Computed values

Calculations on hexagonal TmRhSn in P-62m with DFT (PBE) yield a density of 10.46 g/cm³, a decomposition energy ΔEd (compound minus competing phases) of -125 meV per atom and an electronic DOS g(EF) of 0.62 per eV per atom.

With r2SCAN meta-GGA, we obtain for tetragonal ordered Ge0.2Si0.8O2 in P4/mcc a net spin moment of 0.0 Bohr magnetons per atom.

With r2SCAN meta-GGA, we obtain for Be2GeO4 in I-42d a net spin moment of 0.0 Bohr magnetons per atom.

With r2SCAN+rVV10, we obtain for tetragonal Mn3FeTe4 in I-42m a computed smallest valence-to-conduction band separation at the same k-point of 0.62 eV.